DFT results

ordered SnZn0.5Cd0.5Te2 [P3m1], 2/2 superlattice by DFT-HSE06 => computed band gap 0.40 eV
Ta8MnFeP2 [P422], 1/1 superlattice by PBEsol+DMFT => computed band gap 0.00 eV
fluorite-type CuAl2 by HSE12s => computed band gap 0.00 eV; vs measured: CuAl2 (CuAl2 type, I4/mcm): band gap 0 eV (a metal, no gap)
V2CoIrNi2Si6 [Pc], 2/2 superlattice by DFT-r2SCAN => computed band gap 0.30 eV
post-perovskite MgSiO3 by MN12-L => computed band gap 6.87 eV; vs measured: MgSiO3 (enstatite, Pbca): band gap 8.8 eV (300 K, normal-incidence specular reflectance)
ordered Ta0.5Nb0.5Pd3 [Pmm2], 1/1 superlattice by DFT-HSE06 => computed band gap 0.00 eV
Zr2SnPt [C2/m], 4/4 superlattice by HSE12s => computed band gap 0.00 eV
YCu3P2 [P-3m1] by DFT-PBEsol => computed band gap 0.00 eV